Simulation summary

| Formula | Space group | Case | Theory | Result |
|---|---|---|---|---|
| Ca2SbBr(11-20) surface | P-6m2, No. 187 | d_slab = 5.3 Å | DFT (PBEsol) | ionization energy 4.3 eV |
| BSbO4 | I-4, No. 82 | neutral missing boron atom (v_{B}), 24 atoms per supercell | DFT (LDA) | net μ_spin per cell 3 μB; maximum atom-resolved spin moment 0.366 μB |